With DFT-PBEsol, we obtain for a substitutional Pb impurity at the Na site in ordered Cs₁.₅Na₁.₅As in R3̄m, #166 (sublattice concentration 1/12) (remark: doubtful: the moment doesn't fit the electron count, so bands are partly filled on this k-mesh) a calculated E_LUMO − E_HOMO of 0.000 eV.
Calculations on a substitutional Si impurity at the S site in orthorhombic germanium(II) sulfide in Pnma, #62 (doped with 25% silicon) with rVV10 yield a calculated E_LUMO − E_HOMO of 0.000 eV.
With GFN1-xTB (tight binding), we obtain for a substitutional In impurity at the Pt site (site 2 of 2) in Pt2 S5 Se1 Ti1 in P3m1, #156 (doped with 25% indium) a calculated E_LUMO − E_HOMO of 0.000 eV.
With r2SCAN+SOC, we obtain for Ge substituting for Ga in InGaAs2 in I-42d (25% Ge) a calculated E_LUMO − E_HOMO of 0.000 eV.
Calculations on a substitutional Zn impurity at the Ag site in ordered Ba₀.₅Ca₀.₅AgAs in P3̄m1, #164 (doped with 25% zinc) with optB88-vdW yield a calculated E_LUMO − E_HOMO of 0.000 eV.
Calculations on a substitutional As impurity at the Se site in ordered SnSe₀.₂₅Te₀.₇₅ in P2/c, #13 (sublattice concentration 1/4) with DFT-HSE06 yield a calculated E_LUMO − E_HOMO of 0.000 eV.
Calculations on a substitutional Te impurity at the Se site (6-fold site) in Bi8 Se3 in C2/m, #12 (sublattice concentration 1/9) with rVV10 yield a calculated E_LUMO − E_HOMO of 0.000 eV.
With DFT-PBEsol, we obtain for a substitutional O impurity at the Cl site (2-fold site) in potassium manganese trichloride in I4/mcm, #140 (sublattice concentration 1/24) a calculated E_LUMO − E_HOMO of 0.524 eV.
Calculations on a substitutional Re impurity at the Hf site in hafnium trisulphide in P2₁/m, #11 (sublattice concentration 1/8) with r2SCAN+D3(BJ) yield a calculated E_LUMO − E_HOMO of 0.000 eV.
With vdW-DF-cx, we obtain for a substitutional Rh impurity at the W site in wolframite-type magnesium tungsten oxide in P2/c, #13 (sublattice concentration 1/8) a calculated E_LUMO − E_HOMO of 0.516 eV.
Calculations on a neutral Li antisite on the La site in double perovskite LiLa₂RuO₆ (40-atom supercell) with DFT-HSE06 (remark: not the ground state) yield a calculated E_LUMO − E_HOMO of 0.480 eV, a total magnetization of the cell of 10 μ_B and a largest single-site spin moment (m_max) of 1.793 μ_B.
With DFT-r2SCAN, we obtain for neutral interstitial Sb in ordered InAs₀.₂₅Sb₀.₇₅ in Pm, #6 (32-atom supercell) a calculated E_LUMO − E_HOMO of 0.000 eV.
With AM05, we obtain for Ru substituting for In (site 4 of 4) in In6P5As in Pmm2 (1 in 12) a calculated E_LUMO − E_HOMO of 0.000 eV.
Calculations on a substitutional N impurity at the O site (2-fold site) in magnesium molybdate in C2/c, #15 (sublattice concentration 1/24) with HSE06+D3(BJ) yield a calculated E_LUMO − E_HOMO of 1.918 eV, a total magnetization of the cell of 1 μ_B and a largest single-site spin moment (m_max) of 0.609 μ_B.
With DFT-PBEsol, we obtain for RuSeTe in P213 a calculated E_LUMO − E_HOMO of 0.198 eV and a calculated largest energy gap near the Fermi level of 0.314 eV.
Calculations on Rb2BaO2 in C2/m with vdW-DF-cx yield a calculated E_LUMO − E_HOMO of 0.120 eV.
With DFT-PBEsol, we obtain for a neutral missing Ge atom (site 3 of 3) in ordered Si₀.₅Ge₀.₃Sn₀.₂ in Imm2, #44 (30-atom supercell) a calculated E_LUMO − E_HOMO of 0.000 eV.
Calculations on neutral Ar at an interstitial site in Pb1 Se6 Sn5 in C2/m, #12 (36-atom supercell) with DFT (LDA) yield a calculated E_LUMO − E_HOMO of 0.038 eV.
Calculations on In substituting for Sn in ZrSnS3Se in Pmn21 (1 in 4) with r2SCAN+D3(BJ) yield a calculated E_LUMO − E_HOMO of 0.000 eV.
Calculations on ZrRu2Sn in P4/mmm with DFT-PBEsol yield a calculated E_LUMO − E_HOMO of 0.000 eV.
With DFT (LDA), we obtain for a substitutional As impurity at the Te site in Au1 K1 Te2 in P4/mbm, #127 (sublattice concentration 1/16) a calculated E_LUMO − E_HOMO of 0.116 eV.
With DFT-HSE06, we obtain for a neutral missing Ge atom (4-fold site) in Ge4 Hf1 N8 Si1 in R3m, #160 (28-atom supercell) a calculated E_LUMO − E_HOMO of 0.000 eV.
With DFT-PBEsol, we obtain for a substitutional As impurity at the S site in Ni1 Rb2 S2 in Immm, #71 (doped with 12.5% arsenic) a calculated E_LUMO − E_HOMO of 0.117 eV.
Calculations on a substitutional Pt impurity at the Cu site (6-fold site) in copper iron diselenide in P4̄2m, #111 (sublattice concentration 1/8) with N12 yield a calculated E_LUMO − E_HOMO of 0.000 eV.
Calculations on a neutral missing P atom in F2 Mn1 O8 P2 V1 in P1̄, #2 (28-atom supercell) with N12 yield a calculated E_LUMO − E_HOMO of 0.074 eV.
With SCAN0, we obtain for a neutral Al antisite on the P site (site 3 of 7) in Al1 Ga1 In5 P7 in R3m, #160 (42-atom supercell) a calculated E_LUMO − E_HOMO of 0.000 eV.
Calculations on a neutral missing Cd atom (site 3 of 4) in Cd4 Hg3 Te7 in Imm2, #44 (28-atom supercell) with vdW-DF3-opt1 yield a calculated E_LUMO − E_HOMO of 0.000 eV.
With DFT-HSE06, we obtain for a neutral Sc antisite on the Pb site in Bi1 O6 Pb2 Sc1 in P2₁/c, #14 (40-atom supercell) a calculated E_LUMO − E_HOMO of 0.000 eV.
With DFT-PBEsol, we obtain for a neutral missing Sr atom in Co2 N2 Sr1 in I4/mcm, #140 (30-atom supercell) a calculated E_LUMO − E_HOMO of 0.000 eV.
Calculations on a neutral missing Cu atom in Ba1 Cu1 N1 in P4₂/mmc, #131 (24-atom supercell) with DFT-HSE06 yield a calculated E_LUMO − E_HOMO of 0.000 eV.
With DFT-HSE06, we obtain for a substitutional I impurity at the Se site (site 1 of 4) in Ge1 Sb4 Se7 in P3̄m1, #164 (sublattice concentration 1/21) a calculated E_LUMO − E_HOMO of 0.000 eV.
With DFT-r2SCAN, we obtain for a neutral Mo interstitial in Mo2S3Se in P-6m2 (36-atom cell) a calculated E_LUMO − E_HOMO of 0.000 eV.